{"compound": "fluorinated m-HfO2(001), 7.6 F nm⁻² in bridging sites", "system": "recoil ejection of HfF from the surface, kick along the outward normal to the group HfF as a whole with ligands that it shared with its neighbours, which has 4 Hf-O, 1 Hf-F and 1 F-Hf bonds to the surface and whose Hf lies 1.13 Å below the highest atom, 1.06 nm² cell at 0 K, one trajectory after a recoil of 14.26 eV, the departing fragment being the kicked atoms with any ligands that hung on them, less any that have broken away", "method": "r2SCAN molecular dynamics", "remark": "may be off, as the trajectory didn't conserve energy well", "Δz(t = 15.18 fs) of the outgoing fragment [Å]": 0.55, "Δz(t = 31.57 fs) of the outgoing fragment [Å]": 1.07, "Δz(t = 49.51 fs) of the outgoing fragment [Å]": 1.57, "Δz(t = 69.26 fs) of the outgoing fragment [Å]": 2.03, "Δz(t = 98.45 fs) of the outgoing fragment [Å]": 2.52, "Δz(t = 137.65 fs) of the outgoing fragment [Å]": 3.03}